Simulation summary

crystal & symmetry & system & method & remark & result \\
\hline
C$_3$Nb$_2$W & #164 & +2% biaxial strain in the (0001) plane & revPBE & - & electronic DOS in a window of about ±0.2 eV centered on the Fermi energy 0.418 states/eV per atom \\
Cd$_2$SeTe & #156 & +1.6% biaxial strain in the (0001) plane, other dimensions held & bond-order (force field) & - & energy difference ΔE with respect to the unstrained lattice 5.107 meV per atom; direction-averaged in-plane stress σ$_{ip}$ (positive for tension) 1.583 GPa \\
magnesium zirconium trioxide & #8 & -2.4% biaxial strain in the (001) plane & DFT-r2SCAN & - & a-axis lattice constant 14.71 Å; cell length b 3.133 Å; length of lattice vector c 7.841 Å; volumetric mass density 4.628 g/cm³; average nearest-neighbor distance ⟨d$_{NN}$⟩ 2.010 Å; shortest Zr–neighbor distance in the first coordination shell 1.980 Å \\
AlB5As6 & Pm & - & rev-vdW-DF2 & - & mean atomic volume 15.4 Å3/atom \\
cubic potassium cadmium trifluoride & #221 & - & r2SCAN+D4 & doubtful & directional harmonic mean hole mass ⟨1/m$_h$*⟩⁻¹ 1.012 mₑ \\
C15 TaV$_2$ & - & +1.2% biaxial strain in the (001) plane & PET-OMAD-S (machine-learned potential) & - & energy difference ΔE with respect to the unstrained lattice 2.844 meV per atom; direction-averaged in-plane stress σ$_{ip}$ (positive for tension) 2.555 GPa \\
tetragonal In$_{2}$GaAlSb$_{4}$ & P-4m2 & - & DFT-r2SCAN & - & directional harmonic mean hole mass ⟨1/m$_h$*⟩⁻¹ 0.074 mₑ \\
S$_2$SeZn$_3$ & #156 & -1.5% biaxial strain in the (0001) plane & DFT-PBEsol & - & a-axis lattice constant 3.790 Å; length of lattice vector c 19.09 Å; volumetric mass density 4.743 g/cm³; average nearest-neighbor distance ⟨d$_{NN}$⟩ 2.325 Å; shortest S–neighbor distance in the first coordination shell 2.304 Å; maximum first-shell S–neighbour separation r$_{max}$ 2.321 Å \\